Computed values

stage-1 RbC8 was studied in MS2, where its heat of formation equals -0.03 eV atom⁻¹. Experiment gives it a formation enthalpy of -48.5 kJ/mol, or -0.0559 eV/atom (from graphite and excess metal).